{"compound": "ZrNbCN(11-20) surface", "space_group": "R3m", "system": "film thickness 8.0 Å", "method": "SevenNet-0 (machine-learned potential)", "surface energy [J/m²]": 2.10}
{"compound": "nickeline (NiAs)", "space_group": "P63/mmc", "system": "(10-10) surface, 6.3 Å film", "method": "PET-OMAD-S (machine-learned potential)", "surface energy [J/m²]": 0.92}
{"compound": "AgCrS2(11-20) surface", "space_group": "R3m", "system": "film thickness 3.5 Å", "method": "PBEsol", "mean distance to the closest neighbouring atom [Å]": 2.297, "extent of the slab's atomic coordinates along the surface normal [Å]": 2.236, "smallest interatomic separation [Å]": 2.236}
{"compound": "NiFe", "system": "(110)-oriented slab, thickness ≈ 9 Å, indexed as {100} in the underlying cubic cell", "method": "PBEsol", "mean density of states in a window of roughly ±0.2 eV centred on E_F [states/eV per atom]": 0.916, "spin polarization near the Fermi level [%]": -53.21, "maximum spin magnetic moment on a single atom [μB]": 2.914}